Calculated properties

formula; space group; theory; cell volume per atom [Å3/atom]
LuYH4; P4/mmm; r2SCAN meta-GGA; 11
Ag₂FeGaS₄; I4̄; r2SCAN+rVV10; 21